Q: What does GGA-PBE give for GeO₂ in No. 9 (biaxial ε∥ = -1.5%, (001) plane)?
A: The longest center-to-vertex distance in the Ge coordination polyhedron is 1.774 Å and the out-of-plane strain ε⊥ for the (001) orientation is 0.693 %.

Task: estimate the DFT-LDA result for ordered Ge₀.₅Si₂.₅N₄ in No. 6 (biaxial ε∥ = -1.5%, (100) plane).
Answer: longest center-to-vertex distance in the Ge coordination polyhedron 1.820 Å and out-of-plane strain ε⊥ for the (100) orientation 1.166 %